Calculated properties

compound; case; theory; maximum harmonic frequency ω_max [cm^-1]
aqueous C2H8N2; "singlet; ligand, in any protonation state: ethylenediamine"; B3LYP-D4/C-PCM with no outer waters; 3556